r2SCAN+rVV10 run on (21-31)-oriented beta-tantalum heminitride surface finished: surface formation energy = 3.2 J m⁻²
r²SCAN run on InWO4 [P2/c], (110) surface finished: surface formation energy = 0.4 J m⁻²
r2SCAN+rVV10 run on (121)-oriented tetragonal Sr2GaSbO6 surface [I4/m] (remark: may be polar) finished: surface formation energy = 1.6 J m⁻²
r²SCAN run on (100)-oriented monoclinic LiSc16Co24Ir7 surface [C2/m] finished: surface formation energy = 2.0 J m⁻²
r2SCAN+rVV10 run on HfNi3 [Pmmn], (121) surface, no spin finished: surface formation energy = 2.7 J m⁻²
r²SCAN run on (110)-oriented tetragonal Nb5As4 surface [I4/m] finished: surface formation energy = 0.9 J m⁻²
r²SCAN run on (01-15)-oriented rhombohedral Y2Al3Si surface [R-3m] finished: surface formation energy = 1.3 J m⁻²
r²SCAN run on (112)-oriented monoclinic Sr5Sn2N6 surface [C2/c] finished: surface formation energy = 0.9 J m⁻²
r²SCAN run on CdIn2SeS3 [Imm2], (001) surface finished: surface formation energy = 0.5 J m⁻²
r²SCAN run on hexagonal disodium peroxide (Na2O2) [P-62m], (10-11) surface finished: surface formation energy = 0.7 J m⁻²
r²SCAN run on KBaAg2Po4 [I4mm], (116) surface finished: surface formation energy = 0.3 J m⁻²
r2SCAN+rVV10 run on (111)-oriented cubic Sc3TiO surface [Pm-3m] finished: surface formation energy = 1.6 J m⁻²